DFT results

cubic CuInRhZn (space group F-43m) was studied in r²SCAN, where its E_f equals -0.2 eV/atom.

Within r²SCAN, trigonal BaMg8Sr3 (space group P3m1) is found to have an E_f of -0.1 eV/atom.

tetragonal Ni15TaZn4 (space group P4/mmm) was studied in r²SCAN, where its E_f equals -0.2 eV/atom.

HgIrBr6 (space group C2/m) was studied in r2SCAN+rVV10, where its E_f equals -0.3 eV/atom.

rhombohedral perovskite HgO3Ti (space group R-3c) was studied in r²SCAN, where its E_f equals -2.1 eV/atom.

Within r²SCAN, tetragonal B2H8Mn (space group P-4n2) is found to have an E_f of -0.1 eV/atom.

Within r²SCAN, orthorhombic Au3Ca4Ga (space group Pmm2) is found to have an E_f of -0.7 eV/atom.

Within r²SCAN, monoclinic KO5Rb3Sb2 (space group Cm) is found to have an E_f of -1.6 eV/atom.

tetragonal F12NaTl4 (space group I4/mmm) was studied in r²SCAN, where its E_f equals -2.1 eV/atom.

Ba5Ti2As6 (space group Pbam) was studied in r2SCAN+rVV10, where its E_f equals -1.2 eV/atom.

Within r²SCAN, triclinic B2H2In2O18P4Rb2 (space group P-1) is found to have an E_f of -2.3 eV/atom.

Within r2SCAN+rVV10, monoclinic Br4In3K (space group P2/c) is found to have an E_f of -1.0 eV/atom.

Within r²SCAN, hexagonal Ag3AlZn3 (space group P6_3/m) is found to have an E_f of 0.0 eV/atom.

Within r2SCAN+rVV10, triclinic C14H12N2O3S (space group P-1) is found to have an E_f of -0.2 eV/atom.

ZrV(PO4)2 (space group C2/m) was studied in r2SCAN+U, where its E_f equals -2.8 eV/atom.

Within r²SCAN, monoclinic C3Ga3Nb4Y2 (space group C2/c) is found to have an E_f of -0.7 eV/atom.

Within r²SCAN, monoclinic Cu2S3Se (space group Pm) is found to have an E_f of -0.2 eV/atom.

Within r²SCAN, BiRh(SeO3)3 (space group P212121) is found to have an E_f of -0.9 eV/atom.

CsKCl2 (space group R-3m) was studied in r2SCAN+rVV10, where its E_f equals -2.3 eV/atom.

Within r²SCAN, trigonal CdF6LiSc (space group P-31c) is found to have an E_f of -3.4 eV/atom.

Within r²SCAN, Ba2Mg4GaGe3 (space group P-4m2) is found to have an E_f of -0.5 eV/atom.

Within r²SCAN, cubic F12KTl4 (space group Im-3) is found to have an E_f of -2.1 eV/atom.

monoclinic C2S3SeY6 (space group C2/m) was studied in r²SCAN, where its E_f equals -1.8 eV/atom.

tetragonal Au2CuIn (space group I-4m2) was studied in r²SCAN, where its E_f equals -0.1 eV/atom.

Within r²SCAN, tetragonal Bi2P2PdPt7 (space group I4/mmm) is found to have an E_f of -0.3 eV/atom.

Y2PdSi3 (space group Fmmm) was studied in r²SCAN, where its E_f equals -1.0 eV/atom.

Within r²SCAN, triclinic Ba13In2 (space group P-1) is found to have an E_f of -0.2 eV/atom.

Within r²SCAN, triclinic Cu14O37Sc14 (space group P1) is found to have an E_f of -2.3 eV/atom.

orthorhombic KNaO2Rb2 (space group Ibam) was studied in r²SCAN, where its E_f equals -1.1 eV/atom.

ZrH2I6 (space group C2/c) was studied in r2SCAN+rVV10, where its E_f equals -0.6 eV/atom.

Within r2SCAN+U, monoclinic Ba2CaCr2F14 (space group P2/c) is found to have an E_f of -3.4 eV/atom.

Within r²SCAN, Ca4LaAu5 (space group P4/mmm) is found to have an E_f of -0.8 eV/atom.